DFT results

Formula & Space group & Functional & Remark & Energy of formation [eV/atom] \\
\hline
Rh2CoAl4 & R-3m & optPBE-vdW & - & -0.77 \\
Ti4AuGaC2 & P-6m2 & AM05 & - & -0.74 \\
NbIrCuAl & F-43m & GGA-PBEsol & - & -0.49 \\
AgLiIn2Se4 & I-4 & GGA-PBEsol & - & -0.61 \\
Mg2LaYPd2Si4 & C222 & LAK & doubtful: it includes the strain energy of another functional's geometry & -0.69 \\
HgGa4P4Te & R3m & GGA-PBEsol & - & -0.27 \\
Tl4H3F & I4/mmm & WC & doubtful: it includes the strain energy of another functional's geometry & -0.03 \\
Ca2HgCuP2 & P-6m2 & PET-MAD-S 1.6 (machine-learned potential) & - & -0.70 \\
Ge2MgSe2Te & Immm & SevenNet-0 (machine-learned potential) & - & -0.44 \\
Sr4SnP & P4/mmm & PET-MAD-S 1.6 (machine-learned potential) & - & -0.82 \\
MgCd3Se3Te & P3m1 & LDA & doubtful: it includes the strain energy of another functional's geometry & -0.64 \\
Mg2CdZn3S6 & P3m1 & LDA & doubtful: it includes the strain energy of another functional's geometry & -0.92 \\
TaNbMo6 & Amm2 & PET-OMAD-S (machine-learned potential) & - & -0.09 \\
Sb2STeSe & P2/m & optB86b-vdW & doubtful: it includes the strain energy of another functional's geometry & -0.27 \\
Ag2GeSe2Te & Cmc2_1 & PET-OMat-S (machine-learned potential) & - & -0.16 \\
TiIr2 & Cmmm & vdW-DF & - & -0.80 \\